HSE06 run on Y3AsP2O12 [C222] (remark: doubtful: the cell and its end members may not have kept one structure) finished: mixing enthalpy with respect to P6222 YPO4 and P6222 YAsO4 = 1.919 meV per atom